Simulation summary

| crystal | system | method | remark | shift of the vacuum level by the adsorbate (relative to the adsorbate-free surface) [eV] |
|---|---|---|---|---|
| hydroxylated monoclinic HfO$_2$ (001) facet with 7.6 μ-OH groups per nm² | adsorbed product of the step O-H* + Sn(NMe2)4 → O-Sn(NMe2)3* + HNMe2, coverage 0.95 per nm² | r2SCAN on r2SCAN+rVV10 geometries | the product may have lower forms | -0.21 |
| a-SiO$_2$ (4.1 OH/nm²) | adsorbed product of the step O-H* + Si2Cl6 → O-Si(SiCl3)Cl2* + HCl (SiCl3 = trichlorosilyl), coverage 0.69 per nm² | r2SCAN on r2SCAN+rVV10 geometries | one small patch, and a learned potential made the glass; the surface is metastable, as it has a lower form; the product may have lower forms | 0.16 |
| surface-hydroxylated (0001) α-Al$_2$O$_3$ (areal density of bridging OH = 15.3 nm⁻²) | adsorbed product of the step O-H* + MgCp2 → O-Mg(C5H5)* + CpH, coverage 0.73 per nm² | r2SCAN on r2SCAN+rVV10 geometries | the product may have lower forms | 0.78 |